{"formula": "SnSi2CGe2", "sg": "I-4m2", "xc": "GGA-PBE", "remark": "doubtful: it includes the strain energy of another functional's geometry", "E_form [eV/atom]": 0.44}
{"formula": "rhombohedral Sb2Se3", "sg": "R-3m", "case": "ultrathin sheet, 1 layer", "xc": "r²SCAN+D3(BJ)", "E_form [eV/atom]": -0.22}
{"formula": "TiSi", "sg": "Cmmm", "xc": "GGA-PBE", "remark": "doubtful: it includes the strain energy of another functional's geometry", "E_form [eV/atom]": -0.53, "lab value": "TiSi (Pnma): formation enthalpy -164.6 kJ/mol (298 K)"}
{"formula": "fluorite-type CoSi2", "sg": "Fm-3m", "xc": "GGA-PBE", "E_form [eV/atom]": -0.47, "lab value": "formation enthalpy -102.93 kJ/mol"}